{"formula": "GeSi7C8", "sg": "C2, monoclinic", "xc": "PBEsol, with HSE06's band energies", "thermopower magnitude at a hole density of 10¹⁸ cm⁻³ from the same model [μV K⁻¹]": 570, "density of states effective mass m*d of holes from HSE06 bands [m₀]": 2.69, "n-type weighted mobility μn(md*/m0)^(3/2) [cm² V⁻¹ s⁻¹]": 870, "product of the hole mobility and the 3/2 power of the relative DOS effective mass [cm² V⁻¹ s⁻¹]": 1100, "μ_amb [cm² V⁻¹ s⁻¹]": 444}